SevenNet-l3i5 (machine-learned potential) gives indium orthoniobate [Cmmm] a formation energy of -2.11 eV per atom.